[Zn(S₂O₃)(H₂O)₅] species in an aqueous medium, octahedral, singlet, ligand bound by 1 S; ligand, in any protonation state: thiosulfate by B3LYP-D4/C-PCM with no outer waters → bond length from Zn to the ligand's S 2.415 Å, shortest bond length from Zn to water 2.146 Å, longest bond length from Zn to water 2.188 Å